First-principles data

| Crystal | System | Functional | Remark | Reaction Gibbs energy ΔrG at 25 °C [kJ mol⁻¹] |
|---|---|---|---|---|
| aqueous reaction H3PO4 + H6O10Si6 (SMILES O[Si]12O[SiH]3O[SiH]4O[SiH](O3)O[SiH](O[SiH](O4)O1)O2) → H9O14PSi6 (SMILES O=P(O)(O)O[Si]1(O)O[SiH]2O[SiH]3O[SiH](O)O[SiH](O3)O[SiH](O2)O1) | in pure water, 1 M undissociated molecules, continuum solvation only | r²SCAN-D4/SMD//B3LYP-D4 | checked against only a few measurements | 18.5 |
| transformation of H2O2 plus Ge(SiH3)2(OSiH3)2 into H2O plus Ge(SiH3)(OSiH3)3 under aqueous conditions | in pure water, 1 M undissociated molecules, continuum solvation only | r²SCAN-D4/SMD//B3LYP-D4 | checked against only a few measurements | -447.4 |
| transformation of Cl2 plus SiH2(SiH3)2 into HCl plus SiHCl(SiH3)2 under aqueous conditions | in pure water, 1 M undissociated molecules, continuum solvation only | PBE0-D3(BJ)/SMD//B3LYP-D4 | checked against only a few measurements | -267.1 |
| transformation of HF plus SiH(SiH3)2(OSiH3) into SiF(SiH3)2(OSiH3) plus H2 under aqueous conditions | in pure water, 1 M undissociated molecules, continuum solvation only | DLPNO-CCSD(T)/CBS//B3LYP-D4 plus ωB97M-V/SMD solvation | checked against only a few measurements; the continuum hydrates HF too weakly | -103.2 |